First-principles data

r2SCAN+rVV10 predicts that monoclinic Sb2Se (C2/m, No. 12) has an atomic volume of 27 Å3/atom.